crystal	symmetry	case	functional	remark	result
monoclinic ZrO2	P21/c	nearest-neighbor Hf_Zr–Sc_Zr pair	hybrid DFT (HSE06)	the host may rearrange around Sc_Zr(+1)	pair binding energy for (Hf_Zr-Sc_Zr)^{+2} formed from Hf_Zr^{0} + Sc_Zr^{+1} + h⁺ (positive = bound) -0.03 eV
monoclinic HfO2	P21/c	Mg on Hf's site next to Si on Hf's site	hybrid DFT (HSE06)	the host may rearrange around Mg_Hf–Si_Hf(+1); a lower state of Mg_Hf–Si_Hf(+1) may be missing; the host may rearrange around Mg_Hf(+2)	pair binding energy for Fermi level at the host's own trapped hole's level (positive = bound) 0.69 eV